{"formula": "cubic As₃BiGa₄", "sg": "P-43m, cubic", "xc": "GFN1-xTB (tight binding)", "energy relative to the Amm2 order [meV/atom]": -12.02}